| Crystal | Case | Functional | Remark | Infrared intensity (per cell, field normal to the surface) [km/mol] |
|---|---|---|---|---|
| hydroxylated α-cristobalite SiO$_{2}$(101) (single silanols, 4.9 OH/nm²) | band of the antisymmetric C-H stretch of CH2 bonded to two C (one mode per cell) at the reacting site after the step Ru(chd)(CO)3 → Ru(chd)(CO)2* + CO (chd = 1,3-cyclohexadiene), 1.6 nm² cell | rev-vdW-DF2 | not checked against measurements; the product may have lower forms | 2.1 |